orthorhombic Sr2MgBiSb (Cmc21, No. 36), vacancy on the Sb sublattice / DD-RSH-CAM / trap level Et − Ev (+2/+1): 0.38 eV / trap depth Ec − Et (+2/+1): 0.86 eV / trap level Et − Ev (+1/0): 1.22 eV / trap depth Ec − Et (+1/0): 0.03 eV
beta-gallium(III) oxide (C2/m, No. 12), Ge-vacancy pair (Ge(Ga)–V(O)) / r2SCAN / metastable trap level Et − Ev (+2/+1): 0.67 eV
tetragonal Ti2CrSi2 (P4/mbm, No. 127) / r2SCAN + spin-orbit coupling / orbital moment of Ti for c-axis magnetisation: -0.009 Bohr magnetons / orbital moment of Cr for c-axis magnetisation: -0.003 Bohr magnetons / orbital contribution to the Cr magnetic moment with spins oriented along the a axis: -0.008 Bohr magnetons
rhombohedral CdAl4As4S (R3m, No. 160) / r2SCAN / polaronic hole mass: 0.89 m₀
Rb2Cu2US4 (C2/m) / r2SCAN / computed Eg^SOC: 0.43 eV
Ti4Mn3Al (P4/mmm) / r2SCAN / second-order elastic constant C44: 68.1 GPa
wurtzite zinc oxide (P63mc, No. 186), Hf replacing Zn / r2SCAN with HSE06 band edges (remark: further charges may be stable) / trap level Et − Ev (+1/0): 2.49 eV
tetragonal La2RuIr3Ge4 (P-4m2, No. 115) / r2SCAN / Ru NQCC (absolute value): 58.2 MHz / highest pure quadrupole resonance frequency of ruthenium: 17.5 MHz
monoclinic SrSiN2 (P21/c, No. 14), interstitial Si, optimal growth conditions for forming the defect / r2SCAN with HSE06 band edges (remark: further charges may be stable) / E_f(q = +4, EF = E_VBM): 0.03 eV / E_f(q = +3, EF = E_VBM): 0.99 eV
orthorhombic La3Ir2Ga3 (Cmcm, No. 63) / r2SCAN / iridium electric field gradient (Vzz): 18.1 ×10²¹ V/m² / asymmetry parameter of the electric field gradient at Ir: 0.93 / Ir NQCC (absolute value): 357 MHz / highest pure quadrupole resonance frequency of iridium: 202 MHz
rhombohedral Bi3AsTe6 (R3m, No. 160), holes in the valence band / HSE06 + spin-orbit coupling / Seebeck coefficient at 300 K and a carrier concentration of 1e+21 cm⁻³: 25 μV K⁻¹
rhombohedral Bi2TeI (R-3m, No. 166), holes in the valence band / r2SCAN + spin-orbit coupling (remark: The undoped crystal's own electrons and holes change the coefficient by 10 μV/K or more up to 10²⁰ per cm³ at 300 K, up to 10²⁰ at 600 K and up to 10²¹ at 900 K, and the second set's often at heavier doping and lower temperature too. Those values, of which some even have their sign reversed, hang on the overlap, and on giving electrons and holes the same relaxation time. r2SCAN can close a real gap. HSE06 gives these bands no gap) / Seebeck coefficient at 900 K and a carrier concentration of 1e+18 cm⁻³: -3 μV K⁻¹ / Seebeck coefficient at 900 K and a carrier concentration of 1e+19 cm⁻³: -2 μV K⁻¹